Computed values

formula  case  functional  remark  ΔBE(O 1s) relative to the O mean in the defect-free film [eV]
amorphous In-Ga-O with In:Ga = 1:1  O atom (neighbours In at 2.02 Å (which has 6 O), In at 2.15 Å (7 O), In at 2.16 Å (5 O), In at 2.30 Å (4 O); 3.28 Å from the defect) at an O vacancy holding one H (charge -1; as H on metal; the missing O was bonded to 3 In and 1 Ga; nearest metals In at 2.0 Å, Ga at 2.1 Å, In at 2.2 Å, In at 2.4 Å and Ga at 3.2 Å)  HSE06 ΔSCF on r2SCAN geometries  not checked against measurements; a learned potential made the glass; it may ionize in a larger cell; metals trap two of the electrons, and in HSE06 such forms are almost never as stable as charge +1; without the cell's charged background, about 0.2 eV higher per unit of positive charge  -0.80